First-principles data

Formula; Symmetry; System; Theory; Shortest Ta-Ta distance (among the unstrained crystal's neighbours, at the first peak of stress) [Å]; Longest Ta-Ta distance (among the unstrained crystal's neighbours, at the first peak of stress) [Å]
tantalum metal; Im-3m; under (112)[11-1] shear, all other stress components relaxed; r2SCAN meta-GGA; 2.84; 3.39